Formula & Symmetry & Functional & Ferromagnetic stabilization energy relative to the lowest competing magnetic order [meV per magnetic atom] \\
\hline
Cr2IrN & P-6m2 & r2SCAN & -281 \\
SrMn$_{2}$O$_{4}$ & I4$_{1}$/a & r2SCAN+U+rVV10 & -37 \\